formula; space group; theory; result
Ge2Ru3Ta2; R3m; DFT (r2SCAN); "avg. Bader charge (Ta) 1.42 e; avg. Bader charge (Ru) -0.89 e; avg. Bader charge (Ge) -0.08 e"
Ac2BaO5Zn; I4/mcm; DFT (r2SCAN); "avg. Bader charge (Ba) 1.57 e; avg. Bader charge (Zn) 1.19 e; avg. Bader charge (Ac) 2.20 e; avg. Bader charge (O) -1.43 e"
C2H6CuISe; P2_1/c; r²SCAN+rVV10; "avg. Bader charge (Cu) 0.36 e; avg. Bader charge (C) -0.24 e; avg. Bader charge (H) 0.07 e; avg. Bader charge (Se) 0.20 e; avg. Bader charge (I) -0.49 e"
zinc orthostannate; Cmmm; DFT (r2SCAN); "avg. Bader charge (Zn) 1.31 e; avg. Bader charge (Sn) 2.55 e; avg. Bader charge (O) -1.29 e"
Al4La3Y; P4/mmm; DFT (r2SCAN); "avg. Bader charge (La) 1.09 e; avg. Bader charge (Y) 1.38 e; avg. Bader charge (Al) -1.16 e"
SrCa2LaAu4; R-3m; DFT (r2SCAN); "avg. Bader charge (Sr) 1.35 e; avg. Bader charge (Ca) 1.39 e; avg. Bader charge (La) 1.51 e; avg. Bader charge (Au) -1.41 e"
ordered Zr0.5Ti0.5S3; Pm; r²SCAN+rVV10; "avg. Bader charge (Zr) 2.10 e; avg. Bader charge (Ti) 1.81 e; avg. Bader charge (S) -0.65 e"
Bi2BrErO4; P4/mmm; DFT (r2SCAN); "avg. Bader charge (Er) 2.26 e; avg. Bader charge (Bi) 1.87 e; avg. Bader charge (O) -1.32 e; avg. Bader charge (Br) -0.72 e"
Ag2BiF5; Pnma; DFT (r2SCAN); "avg. Bader charge (Ag) 0.80 e; avg. Bader charge (Bi) 2.24 e; avg. Bader charge (F) -0.77 e"
CuGe4Hf4; C2/m; DFT (r2SCAN); "avg. Bader charge (Hf) 1.40 e; avg. Bader charge (Cu) -0.39 e; avg. Bader charge (Ge) -1.30 e"
FeGeLaSi; P2_1/m; DFT (r2SCAN); "avg. Bader charge (La) 1.46 e; avg. Bader charge (Fe) -0.18 e; avg. Bader charge (Ge) -0.88 e; avg. Bader charge (Si) -0.40 e"
AlBiO4; Cmmm; DFT (r2SCAN); "avg. Bader charge (Bi) 2.67 e; avg. Bader charge (Al) 2.60 e; avg. Bader charge (O) -1.32 e"
Mg2Rh5ZnAs2; P4/mbm; DFT (r2SCAN); "avg. Bader charge (Mg) 1.65 e; avg. Bader charge (Rh) -0.63 e; avg. Bader charge (Zn) 0.29 e; avg. Bader charge (As) -0.22 e"
Sb2SnY4; I-42d; r²SCAN+rVV10; "avg. Bader charge (Y) 1.51 e; avg. Bader charge (Sn) -2.12 e; avg. Bader charge (Sb) -1.96 e"
CoIrO6Pd; P-31c; r²SCAN+U; "avg. Bader charge (Co) 1.53 e; avg. Bader charge (Pd) 1.53 e; avg. Bader charge (Ir) 2.23 e; avg. Bader charge (O) -0.88 e"
CaCuIn5; P4/mmm; DFT (r2SCAN); "avg. Bader charge (Ca) 1.29 e; avg. Bader charge (Cu) -0.39 e; avg. Bader charge (In) -0.18 e"